DFT results

crystal  space group  case  method  result
NaNiTiO4  Imma  -  PBE+U  mean atomic volume 11.8 Å3/atom
PtCuSn2  P-3m1  -1.6% biaxial strain in the (0001) plane  PBEsol  unit cell dimension a 4.062 Å; unit-cell edge length c 5.294 Å; ρ 10.89 g cm⁻³; ⟨dNN⟩ 2.664 Å; shortest Cu–X distance (X in the first shell) 2.647 Å; longest Cu bond length in the first coordination shell 2.681 Å
trigonal HfBaS₃  #156  -  PBE  calculated smallest valence-to-conduction band gap at the same k-point 1.703 eV
MoSTe  -  ultrathin sheet, under an in-plane biaxial strain of +3%  PBEsol  strain energy per atom 22.28 meV per atom; mean in-plane 2D stress (positive = tensile) 3.683 N/m